Task: estimate the optB86b-vdW result for the SnS2/Ga2Se3 heterobilayer with polar α-In2Se3-type Ga2Se3 (1×1 SnS2 overlayer on the sixfold side of a 1×1 polar layer strained to match it, polarization directed away from the overlayer) (remark: not checked against measurements).
Answer: conduction band offset (SnS2's edge minus the polar layer's) -0.413 eV and conduction band edge of SnS2 relative to the vacuum below the polar layer -4.113 eV

Task: estimate the r²SCAN result for coherent In0.5Al0.5As/In0.5Ga0.5As(001) heterostructure with no strain relaxation in In0.5Al0.5As (interface index 1) (remark: the alloy is an ordered stand-in; not checked against measurements).
Answer: conduction band offset (CBM of In0.5Al0.5As less that of In0.5Ga0.5As) 0.66 eV

Q: What does rev-vdW-DF2 with spin-orbit coupling give for monolayer MoS2 on a polar monolayer of α-In2Se3 (√7×√7 on 2×2 cells, rotated by 19°, the polar layer strained to fit, the polar layer's dipole towards MoS2, which lies on its fourfold side) (remark: not checked against measurements)?
A: The conduction band offset (MoS2's edge minus the polar layer's) is 0.372 eV and the conduction band edge of MoS2 relative to the vacuum below the polar layer is -5.457 eV.

Task: estimate the rev-vdW-DF2 with spin-orbit coupling result for a vertical stack of monolayer GaS (top) and polar monolayer α-In2Se3 (bottom) (2×2 top layer, 30° interlayer rotation, √3×√3 polar bottom layer strained to fit, its intrinsic dipole pointing to GaS above its fourfold side) (remark: not checked against measurements).
Answer: conduction band offset (GaS's edge minus the polar layer's) 0.791 eV and conduction band edge of GaS relative to the vacuum below the polar layer -5.110 eV

Q: What does r²SCAN give for a stack of pseudomorphic Ge on Si(001) (interface index 2) (remark: not checked against measurements)?
A: The conduction band offset (CBM of Si less that of Ge) is -0.32 eV.

Task: estimate the rev-vdW-DF2 result for monolayer InSe on a polar monolayer of α-In2Se3-type Al2Te3 (1×1 on 1×1 cells, the polar layer strained to fit, the polar layer's dipole away from InSe, which lies on its sixfold side) (remark: not checked against measurements).
Answer: conduction band offset (InSe's edge minus the polar layer's) 0.200 eV and conduction band edge of InSe relative to the vacuum below the polar layer -3.308 eV

Task: estimate the rev-vdW-DF2 with spin-orbit coupling result for a vertical stack of GaSe-type monolayer AlTe (top) and polar monolayer α-In2Se3 (bottom) (1×1 on 1×1 cells, the polar layer strained to fit, the polar layer's dipole towards GaSe-type AlTe, which lies on its fourfold side) (remark: not checked against measurements).
Answer: conduction band offset (GaSe-type AlTe's edge minus the polar layer's) 0.595 eV and conduction band edge of GaSe-type AlTe relative to the vacuum below the polar layer -4.988 eV

Task: estimate the HSE06 on r2SCAN+rVV10 geometries result for monolayer MoS2 on a polar monolayer of α-In2Se3-type Ga2S3 (2×2 on √3×√3 cells, rotated by 30°, the polar layer strained to fit, the polar layer's dipole towards MoS2, which lies on its fourfold side) (remark: not checked against measurements).
Answer: conduction band offset (MoS2's edge minus the polar layer's) -0.780 eV and conduction band edge of MoS2 relative to the vacuum below the polar layer -5.763 eV

Task: estimate the r2SCAN+rVV10 result for the InSe/Ga2Te3 heterobilayer with polar α-In2Se3-type Ga2Te3 (1×1/1×1 stacking, polar layer strained to match, polarization pointing toward InSe on its tetrahedral side) (remark: not checked against measurements; rough, as the gap is nearly or fully closed).
Answer: conduction band offset (InSe's edge minus the polar layer's) -0.099 eV and conduction band edge of InSe relative to the vacuum below the polar layer -5.035 eV

Task: estimate the r²SCAN result for a stack of pseudomorphic Al0.25Ga0.75N on GaN(0001) (interface 2, the N face, (000-1), of GaN against Al0.25Ga0.75N) (remark: the alloy is an ordered stand-in; not checked against measurements).
Answer: conduction band offset (CBM of Al0.25Ga0.75N less that of GaN) 0.32 eV

Task: estimate the r2SCAN+rVV10 result for monolayer GaSe-type AlS on a polar monolayer of CuInP2S6 (√3×√3 on 1×1 cells, rotated by 30°, the polar layer strained to fit, the polar layer's dipole towards GaSe-type AlS, which lies on its side with the Cu) (remark: not checked against measurements).
Answer: conduction band offset (GaSe-type AlS's edge minus the polar layer's) -0.059 eV and conduction band edge of GaSe-type AlS relative to the vacuum below the polar layer -4.619 eV

Task: estimate the rev-vdW-DF2 result for monolayer GaSe-type AlS on a polar monolayer of α-In2Se3 (2×2 on √3×√3 cells, rotated by 30°, the polar layer strained to fit, the polar layer's dipole towards GaSe-type AlS, which lies on its fourfold side) (remark: not checked against measurements).
Answer: conduction band offset (GaSe-type AlS's edge minus the polar layer's) 0.301 eV and conduction band edge of GaSe-type AlS relative to the vacuum below the polar layer -5.504 eV

Q: What does HSE give for a stack of pseudomorphic Si0.5Ge0.5 on Si(001) (interface 2) (remark: not checked against measurements)?
A: The conduction band offset (CBM of Si less that of Si0.5Ge0.5) is -0.12 eV.